First-principles data

Compound, Symmetry, Method, Result
V4AuC2S, P-6m2, r²SCAN, imaginary part of the dielectric constant due to interband transitions at 0.5 eV 117; imaginary part of the dielectric constant due to interband transitions at 0.75 eV 53; imaginary part of the dielectric constant due to interband transitions at 1 eV 54; imaginary part of the dielectric constant due to interband transitions at 1.25 eV 36; imaginary part of the dielectric constant due to interband transitions at 1.5 eV 25; imaginary part of the dielectric constant due to interband transitions at 2 eV 24
Sc2Ir5Sb, Pbam, r²SCAN, imaginary part of the dielectric constant due to interband transitions at 3 eV 22; imaginary part of the dielectric constant due to interband transitions at 5 eV 12